Simulation summary

Within transition-state theory on ωB97M-V//r²SCAN+rVV10, the reaction O-H* + BuCHCH2 → O-(BuCHCH2·H)* (BuCHCH2 = 1-hexene) on amorphous HfO2 with 6.7 OH per nm² (1.19 nm² cell, gas at 10 Pa) (remark: r2SCAN+rVV10 missed its lab check on sticking probabilities; includes a surface proton's move; one patch of a glass that a learned potential made; the product can fall back, so it assumes a further step that takes 1 s) is found to have a log10 of the site-normalised net rate (s⁻¹) at 150 °C, parallel reactions not considered of -16.9, a log10 of the site-normalised net rate (s⁻¹) at 250 °C, parallel reactions not considered of -14.1, a log10 of the site-normalised net rate (s⁻¹) at 350 °C, parallel reactions not considered of -12.3 and a log10 of the site-normalised net rate (s⁻¹) at 450 °C, parallel reactions not considered of -12.1.
Within transition-state theory on optB88-vdW//r²SCAN+rVV10, the reaction Mo(CO)6 → Mo(CO)5* + CO at a full inhibitor layer of butyltrihydroxysilane (bound by Si(nBu)(OH)3 + OH* → SiC4H11O3* + H2O; 3.6 per nm²), less one molecule per cell, on OH-terminated amorphous Al2O3 (7.2 OH nm⁻²) (A = 1.11 nm², P = 10 Pa) (remark: not checked against measurements; one patch of a glass that a learned potential made; the slab has a lower form; with estimated vibrations) is found to have a log10 of the site-normalised net rate (s⁻¹) at 150 °C, parallel reactions not considered of -17.2, a log10 of the site-normalised net rate (s⁻¹) at 250 °C, parallel reactions not considered of -13.9 and a log10 of the site-normalised net rate (s⁻¹) at 350 °C, parallel reactions not considered of -11.7.
The reaction O-[C4H12NSi]* + Ru(EtCp)(dmpd) → O-Ru(EtCp)* + [C4H12NSi]dmpd (Ru(EtCp)(dmpd) = (2,4-dimethylpentadienyl)(ethylcyclopentadienyl)ruthenium) at a full inhibitor layer of bis(dimethylamino)dimethylsilane (bound by SiMe2(NMe2)2 + H* → SiC4H12N* + C2H7N; 2.1 per nm²) on OH-terminated amorphous SiO2 (4.1 OH nm⁻²) (A = 1.45 nm², P = 10 Pa) was studied in transition-state theory on ωB97M-V//r²SCAN+rVV10 (remark: not checked against measurements; from a constrained structure, not a true saddle; one patch of a glass that a learned potential made; the final products' energy is unknown; the slab has a lower form; with estimated vibrations), where its log10 of the site-normalised net rate (s⁻¹) at 150 °C, parallel reactions not considered equals -37.9, its log10 of the site-normalised net rate (s⁻¹) at 250 °C, parallel reactions not considered equals -31.0 and its log10 of the site-normalised net rate (s⁻¹) at 350 °C, parallel reactions not considered equals -26.2.
Within transition-state theory on r²SCAN+rVV10, the reaction [C2H3O2]* + Hf(NMe2)4 → NMe2* + [C2H3O2]Hf(NMe2)3* (Hf(NMe2)4 = tetrakis(dimethylamido)hafnium) at a full inhibitor layer of acetic acid (bound by AcOH + OH* → C2H3O2* + H2O; 5.7 per nm²) on wurtzite CoO(0001) with 5.7 bridging OH per nm² (a model of cobalt's native oxide) (1.40 nm² cell, gas at 10 Pa) (remark: not checked against measurements; an unconfirmed saddle; the product can fall back, so it assumes a further step that takes 1 s; with estimated vibrations) is found to have a log10 of the site-normalised net rate (s⁻¹) at 150 °C, parallel reactions not considered of -20.1, a log10 of the site-normalised net rate (s⁻¹) at 250 °C, parallel reactions not considered of -19.8 and a log10 of the site-normalised net rate (s⁻¹) at 350 °C, parallel reactions not considered of -19.6.
Within transition-state theory on optB88-vdW//r²SCAN+rVV10, the reaction [C6H4N3]* + Ru(EtCp)2 → EtCp* + [C6H4N3]Ru(EtCp)* (Ru(EtCp)2 = bis(ethylcyclopentadienyl)ruthenium) at a full inhibitor layer of benzotriazole (bound by benzotriazole → C6H4N3* + ½ H2; 4.7 per nm²) on Cu (111), bare (A = 1.48 nm², P = 10 Pa) (remark: not checked against measurements; a surface atom is drawn up, over an unknown barrier; from a constrained structure, not a true saddle; the final products' energy is unknown; with estimated vibrations) is found to have a log10 of the site-normalised net rate (s⁻¹) at 150 °C, parallel reactions not considered of -63.8, a log10 of the site-normalised net rate (s⁻¹) at 250 °C, parallel reactions not considered of -51.8 and a log10 of the site-normalised net rate (s⁻¹) at 350 °C, parallel reactions not considered of -43.5.
The reaction [CH3O3S]* + HfCp(NMe2)3 → NMe2* + [CH3O3S]Hf(C5H5)(NMe2)2* (HfCp(NMe2)3 = (cyclopentadienyl)tris(dimethylamido)hafnium) at a full inhibitor layer of methanesulfonic acid (bound by MeSO3H → CH3SO3* + ½ H2; 6.1 per nm²), less one molecule per cell, on W (110), bare (A = 1.48 nm², P = 10 Pa) was studied in transition-state theory on rev-vdW-DF2//r²SCAN+rVV10 (remark: not checked against measurements; a lower path may exist; from a constrained structure, not a true saddle; the final products' energy is unknown; with estimated vibrations), where its log10 of the site-normalised net rate (s⁻¹) at 150 °C, parallel reactions not considered equals -68.5, its log10 of the site-normalised net rate (s⁻¹) at 250 °C, parallel reactions not considered equals -56.7 and its log10 of the site-normalised net rate (s⁻¹) at 350 °C, parallel reactions not considered equals -48.7.
The reaction [C4H9N]H* + Hf(NMe2)4 → [C4H9N]Hf(NMe2)3* + HNMe2 (Hf(NMe2)4 = tetrakis(dimethylamido)hafnium) at a full inhibitor layer of butylamine (bound by BuNH2 → C4H10N* + ½ H2; 2.5 per nm²) on Ru (0001), bare (A = 1.57 nm², P = 10 Pa) was studied in transition-state theory on r²SCAN+rVV10 (remark: not checked against measurements; an unconfirmed saddle; the separated products may be too high; with estimated vibrations), where its log10 of the site-normalised net rate (s⁻¹) at 150 °C, parallel reactions not considered equals -6.3, its log10 of the site-normalised net rate (s⁻¹) at 250 °C, parallel reactions not considered equals -6.4 and its log10 of the site-normalised net rate (s⁻¹) at 350 °C, parallel reactions not considered equals -6.4.
Within transition-state theory on optB88-vdW//r²SCAN+rVV10, the reaction Hf(NMe2)4 → Hf(NMe2)3* + NMe2* (Hf(NMe2)4 = tetrakis(dimethylamido)hafnium) on clean CoSi2(111) whose top three atomic planes are Si, Co and Si, in that order (A = 1.10 nm², P = 10 Pa) (remark: r2SCAN+rVV10 missed its lab check on sticking probabilities; crowded by its periodic images; the product can fall back, so it assumes a further step that takes 1 s) is found to have a log10 of the site-normalised net rate (s⁻¹) at 150 °C, parallel reactions not considered of -3.4, a log10 of the site-normalised net rate (s⁻¹) at 250 °C, parallel reactions not considered of -2.7, a log10 of the site-normalised net rate (s⁻¹) at 350 °C, parallel reactions not considered of -2.3 and a log10 of the site-normalised net rate (s⁻¹) at 450 °C, parallel reactions not considered of -2.8.
The reaction SiHCl3 → SiHCl2* + Cl* on pristine Si(100) with tilted dimers in a p(2×2) arrangement (A = 1.18 nm², P = 10 Pa) was studied in transition-state theory on HSE06-D3(BJ)//r²SCAN+rVV10 (remark: r2SCAN+rVV10 missed its lab check on sticking probabilities; a lower path may exist), where its log10 of the site-normalised net rate (s⁻¹) at 150 °C, parallel reactions not considered equals 4.1, its log10 of the site-normalised net rate (s⁻¹) at 250 °C, parallel reactions not considered equals 3.5, its log10 of the site-normalised net rate (s⁻¹) at 350 °C, parallel reactions not considered equals 3.0 and its log10 of the site-normalised net rate (s⁻¹) at 450 °C, parallel reactions not considered equals 2.6.
Within transition-state theory on rev-vdW-DF2//r²SCAN+rVV10, the reaction C4H12NSi* + H2 → C4H13NSi + H* at a full inhibitor layer of bis(dimethylamino)dimethylsilane (bound by SiMe2(NMe2)2 + H* → SiC4H12N* + C2H7N; 2.0 per nm²) on OH-terminated amorphous TiO2 (4.1 OH nm⁻²) (A = 1.46 nm², P = 10 Pa) (remark: r2SCAN+rVV10 missed its lab check on layers' densities and losses; one patch of a glass that a learned potential made; the loss may only thin the layer; the saddle covers only part of the step; with estimated vibrations) is found to have a log10 of the site-normalised net rate (s⁻¹) at 150 °C, parallel reactions not considered of -22.5, a log10 of the site-normalised net rate (s⁻¹) at 250 °C, parallel reactions not considered of -17.9, a log10 of the site-normalised net rate (s⁻¹) at 350 °C, parallel reactions not considered of -14.7 and a log10 of the site-normalised net rate (s⁻¹) at 450 °C, parallel reactions not considered of -12.4.
Within transition-state theory on rev-vdW-DF2//r²SCAN+rVV10, the reaction Mo(MeCp)(CO)2(NO) → Mo(MeCp)(CO)2* + NO* (Mo(MeCp)(CO)2(NO) = dicarbonyl(methylcyclopentadienyl)(nitrosyl)molybdenum) on Pt (111), bare (A = 1.07 nm², P = 10 Pa) (remark: this method missed its lab check on sticking probabilities; its electronic state is in doubt; the product can fall back, so it assumes a further step that takes 1 s) is found to have a log10 of the site-normalised net rate (s⁻¹) at 150 °C, parallel reactions not considered of 3.8, a log10 of the site-normalised net rate (s⁻¹) at 250 °C, parallel reactions not considered of 3.1, a log10 of the site-normalised net rate (s⁻¹) at 350 °C, parallel reactions not considered of 2.5 and a log10 of the site-normalised net rate (s⁻¹) at 450 °C, parallel reactions not considered of 2.1.
The reaction O-H* + HfCl4 → O-HfCl3* + HCl at a full inhibitor layer of bis(dimethylamino)dimethylsilane (bound by SiMe2(NMe2)2 + H* → SiC4H12N* + C2H7N; 2.3 per nm²) on hydroxylated monoclinic ZrO2(-111), with 4.5 bridging OH per nm² (1.33 nm² cell, gas at 10 Pa) was studied in transition-state theory on optB88-vdW//r²SCAN+rVV10 (remark: not checked against measurements; a higher saddle may lie on the way; from a constrained structure, not a true saddle; other bonds change too; the reference layer relaxed to a lower form; the true top may be higher; with estimated vibrations), where its log10 of the site-normalised net rate (s⁻¹) at 150 °C, parallel reactions not considered equals -28.9, its log10 of the site-normalised net rate (s⁻¹) at 250 °C, parallel reactions not considered equals -23.5 and its log10 of the site-normalised net rate (s⁻¹) at 350 °C, parallel reactions not considered equals -19.7.
Within transition-state theory on r²SCAN+rVV10, the reaction TaCl5 → TaCl4* + Cl* at a full inhibitor layer of butanethiol (bound by BuSH → C4H9S* + ½ H2; 5.9 per nm²), less one molecule per cell, on bare Mo(110) (1.54 nm² cell, gas at 10 Pa) (remark: not checked against measurements; from a constrained structure, not a true saddle; the adsorbed precursor is ionized, so this holds only at about one per cell; the product can fall back, so it assumes a further step that takes 1 s; the top may be a constrained point on the way into the layer; with estimated vibrations) is found to have a log10 of the site-normalised net rate (s⁻¹) at 250 °C, parallel reactions not considered of -10.0, a log10 of the site-normalised net rate (s⁻¹) at 400 °C, parallel reactions not considered of -10.8 and a log10 of the site-normalised net rate (s⁻¹) at 550 °C, parallel reactions not considered of -11.4.
Within transition-state theory on optB88-vdW//r²SCAN+rVV10, the reaction C6H5S* + H2O → PhSH + OH* at a full inhibitor layer of benzenethiol (bound by PhSH + NH2* → C6H5S* + NH3; 3.4 per nm²) on amorphous Si3N4 with 4.3 NH2 and 4.3 NH per nm² (1.16 nm² cell, gas at 10 Pa) (remark: r2SCAN+rVV10 missed its lab check on layers' densities and losses; its edge-sharing tetrahedra may be unusually reactive; one patch of a glass that a learned potential made; the loss may only thin the layer; the slab has a lower form) is found to have a log10 of the site-normalised net rate (s⁻¹) at 150 °C, parallel reactions not considered of -8.8, a log10 of the site-normalised net rate (s⁻¹) at 250 °C, parallel reactions not considered of -7.0, a log10 of the site-normalised net rate (s⁻¹) at 350 °C, parallel reactions not considered of -5.7 and a log10 of the site-normalised net rate (s⁻¹) at 450 °C, parallel reactions not considered of -4.8.
The reaction O-H* + SiMe3(NMe2) → O-SiMe3* + HNMe2 (SiMe3(NMe2) = (dimethylamino)trimethylsilane) on TiN(111) capped by 1 ML O in the next-layer N positions, with one in three O bearing H (A = 0.93 nm², P = 10 Pa) was studied in transition-state theory on rev-vdW-DF2//r²SCAN+rVV10 (remark: this method missed its lab check on sticking probabilities; a higher saddle may lie on the way), where its log10 of the site-normalised net rate (s⁻¹) at 150 °C, parallel reactions not considered equals -10.3, its log10 of the site-normalised net rate (s⁻¹) at 250 °C, parallel reactions not considered equals -9.1, its log10 of the site-normalised net rate (s⁻¹) at 350 °C, parallel reactions not considered equals -8.3 and its log10 of the site-normalised net rate (s⁻¹) at 450 °C, parallel reactions not considered equals -7.8.
Within transition-state theory on optB88-vdW//r²SCAN+rVV10, the reaction O-H* + Hf(NMe2)4 → O-Hf(NMe2)3* + HNMe2 (with further changes of bonds; Hf(NMe2)4 = tetrakis(dimethylamido)hafnium) on 4H-SiC(0001) with each outermost Si atom capped by a single OH (A = 0.98 nm², P = 10 Pa) (remark: r2SCAN+rVV10 missed its lab check on sticking probabilities; includes a surface proton's move; no saddle was found; on the hexagonally stacked one of this polytype's two terraces; other bonds change too) is found to have a log10 of the site-normalised net rate (s⁻¹) at 150 °C, parallel reactions not considered of 4.1, a log10 of the site-normalised net rate (s⁻¹) at 250 °C, parallel reactions not considered of 4.0, a log10 of the site-normalised net rate (s⁻¹) at 350 °C, parallel reactions not considered of 3.0 and a log10 of the site-normalised net rate (s⁻¹) at 450 °C, parallel reactions not considered of 1.7.